DFT results

PBE0-D3(BJ) run on gaseous BiMe2(SiH3) finished: interatomic distance between the central bismuth atom and the carbon atom of the ligand = 2.259 Å, interatomic distance between the central bismuth atom and the silicon atom of the ligand = 2.654 Å, intrinsic atomic orbital partial charge on the central bismuth = 0.49 e, Bader charge of the central Bi atom = 0.64 e
PBE0-D3(BJ) run on gaseous Bi(iBu)3 finished: interatomic distance between the central bismuth atom and the carbon atom of the ligand = 2.269 Å, intrinsic atomic orbital partial charge on the central bismuth = 0.63 e, Bader charge of the central Bi atom = 0.89 e
ωB97X-D3(BJ) run on gaseous BiPh⁻, doublet, anion of: phenylbismuth finished: distance from the bismuth centre to a ligand carbon atom = 2.264 Å
PBE0-D3(BJ) run on gaseous Bi(tBu)Cl2 finished: interatomic distance between the central bismuth atom and the carbon atom of the ligand = 2.282 Å, interatomic distance between the central bismuth atom and the chlorine atom of the ligand = 2.445 Å, intrinsic atomic orbital partial charge on the central bismuth = 0.96 e, Bader charge of the central Bi atom = 1.30 e